Calculated properties

We ran PBE+D3(BJ) on orthorhombic W<sub>2</sub>TiMoSe<sub>8</sub> (space group No. 25) (+2% biaxial strain in the (010) plane, other dimensions held) and found that its density of states within about 0.4 eV of the Fermi level is 0.317 states/eV per atom, its energy relative to the unstrained cell is 10.04 meV/atom and its mean in-plane stress, positive in tension is 3.981 GPa.
When orthorhombic MoW<sub>2</sub>S<sub>9</sub> (space group No. 65) (at 2 GPa) is calculated with DFT-PBEsol, the density of states within about 0.4 eV of the Fermi level is 0.585 states/eV per atom.
When orthorhombic HfWO<sub>4</sub> (space group No. 47) is calculated with DFT-PBE, the density of states within about 0.4 eV of the Fermi level is 0.487 states/eV per atom.
We ran DFT-PBE on hexagonal Zr<sub>5</sub>Ge<sub>3</sub> (space group No. 193) (+1% uniaxial strain along [0001]) and found that its density of states within about 0.4 eV of the Fermi level is 0.523 states/eV per atom and its uniaxial stress, positive in tension is 2.113 GPa.
We ran DFT-PBE on monoclinic CoSb2 (space group P21/c) (+2% biaxial strain in the (001) plane) and found that its density of states within about 0.4 eV of the Fermi level is 0.293 states/eV per atom.
We ran MS2 on Nb7Co6 (space group R-3m) (-0.5% uniaxial strain along [0001]) and found that its density of states within about 0.4 eV of the Fermi level is 0.945 states/eV per atom.
When orthorhombic HfNb<sub>3</sub>Si<sub>4</sub> (space group No. 59) is calculated with optB88-vdW, the density of states within about 0.4 eV of the Fermi level is 0.488 states/eV per atom.
We ran PBE+D3(BJ) on trigonal Hf<sub>3</sub>V<sub>2</sub>S<sub>10</sub> (space group No. 164) (remark: doubtful) and found that its density of states within about 0.4 eV of the Fermi level is 0.341 states/eV per atom and its largest spin moment on one atom is 1.105 μB.